TaWS2Se2 in P3m1, As substituting for Se (next to 3 Ta), 25% As | DFT (LDA) | mean density of states in a window of roughly ±0.4 eV centred on EF 0.399 states/eV per atom
tetragonal WSi2 in I4/mmm, Sn substituting for Si, under +2% of biaxial strain in the (001) plane, 25% Sn | DFT-r2SCAN | mean density of states in a window of roughly ±0.4 eV centred on EF 0.132 states/eV per atom
Ge3Si2C in P3m1 | DFT (LDA) | mean density of states in a window of roughly ±0.4 eV centred on EF 0.106 states/eV per atom
TiW in Cmmm | DFT-PBEsol | mean density of states in a window of roughly ±0.4 eV centred on EF 1.188 states/eV per atom
ScAl in R-3m | PW91 | mean density of states in a window of roughly ±0.4 eV centred on EF 0.489 states/eV per atom
PbSiGe2 in Pmm2, Sb_Pb center, 1 of 8 replaced | DFT-PBEsol | mean density of states in a window of roughly ±0.4 eV centred on EF 0.153 states/eV per atom
TiMo in Pm-3m, Hf_Ti center, 1 of 16 replaced | optB88-vdW | mean density of states in a window of roughly ±0.4 eV centred on EF 1.481 states/eV per atom
NiCu2 in I4/mmm, neutral Ni vacancy, 27-atom cell | DFT-PBE (remark: doubtful) | mean density of states in a window of roughly ±0.4 eV centred on EF 0.757 states/eV per atom | near-EF spin polarization -10.70 % | total spin magnetic moment of the cell 0.884 μ_B | largest local magnetic moment (spin contribution) 0.136 μ_B